compound; space group; measured; theory; computed bandgap [eV]
YZnAsS; R-3m; -; DFT-HSE06; 0.9
Ba5Sr4Mg2; Pbam; -; DFT-r2SCAN; 0.0
MnTa4Se8; P6_3/mmc, #194; -; DFT-r2SCAN; 0.0
CeSiI; P-3m1, #164; -; DFT-HSE06; 0.0
Ag3F8; P2_1/c, #14; -; DFT-HSE06; 2.5
RbFeCoAs2; I-4m2, #119; -; DFT-HSE06; 0.2
Ni3RhO6; R-3; -; DFT-HSE06; 0.0
γ-brass Ag9In4; -; -; DFT-r2SCAN; 0.0
K2Nb3O5Cl7; C2/c, #15; -; DFT-HSE06; 3.7
Sc3BS6; Cmc2_1, #36; -; DFT-r2SCAN; 1.7
Ba2CaZn3F12; R-3m, #166; -; DFT-r2SCAN; 5.1
SrAlF5; P2_12_12_1, #19; -; DFT-r2SCAN; 8.5
InSn3Cl7; C2/m, #12; -; DFT-HSE06; 3.1
Li2AcUF8; I-4, #82; -; DFT-HSE06; 2.9
C15H22AlNO; P-1, #2; -; DFT-HSE06; 4.1
NaIn2CrF6; Fm-3m, #225; -; DFT-HSE06; 3.7
Ta6Rh5Pt; Immm, #71; -; DFT-r2SCAN; 0.0
BaMgBe2(BO3)2F2; P-3c1, #165; -; DFT-HSE06; 8.2
C6H14Cl2Na2O9S2; C2/c; -; DFT-HSE06; 6.7
Rb4MgAs2; R-3m, #166; -; r2SCAN+rVV10; 0.6
C15H13FN2O3; P-1, #2; -; DFT-HSE06; 4.0
Rb2KCrF6; I4/m, #87; -; DFT-HSE06; 5.8
CsMn2InCl6; C2/c, #15; -; r2SCAN+U+rVV10; 3.4
Ca3CdCl8; R-3m, #166; -; DFT-HSE06; 5.2
C3H4N6O4; Pna2_1, #33; -; DFT-HSE06; 2.4
K2SiO3; P2_1/c, #14; -; DFT-HSE06; 5.5
MgCdTe2; Pmn21; -; DFT-HSE06; 2.4
LaNiZr2N4; Cmcm, #63; -; DFT-HSE06; 0.0
Sn2SiF8; C2/m, #12; -; DFT-HSE06; 5.3
Th2OsSi3; Fmmm, #69; -; DFT-r2SCAN; 0.0
Ba2TiMoO6; I4/mmm, #139; -; DFT-HSE06; 0.5
spinel ZnIn2S4; -; band gap = 2.4 eV (spinel, 80 K, photoluminescence and resonant Raman); DFT-r2SCAN; 1.9